Simulation summary

compound & space group & theory & remark & result \\
\hline
HfMoC2 & R3m & r2SCAN & - & Re(ε) at 633 nm 31; imaginary relative permittivity (2nk) at 633 nm 20 \\
Au2SnTe3 & #44 & r²SCAN+rVV10 & metallic, and in good metals electrons carry most of the heat & Pugh ratio (K/G) 3.92; longitudinal speed of sound 3.07 km s⁻¹; transverse wave speed c_T 1.34 km s⁻¹; v_m 1.51 km s⁻¹; characteristic Debye temperature Θ 142 K; κ_ph,min 0.32 W/mK \\
BeGaAlSe4 & #82 & r2SCAN & - & avg. Bader vol. (Be) 2.4 Å3; avg. Bader vol. (Ga) 14.4 Å3; avg. Bader vol. (Al) 6.3 Å3; avg. Bader vol. (Se) 33.6 Å3 \\
NiMnV4O12 & #5 & r²SCAN+U & - & compression modulus 62 GPa \\